We ran DFT-PBE on a neutral vacancy on the N sublattice (VN) (site 1 of 4) in tungsten molybdenum nitride WMoN₂ in P3m1, trigonal (32-atom cell) and found that its density of states within about 0.4 eV of the Fermi level is 0.428 states/eV per atom.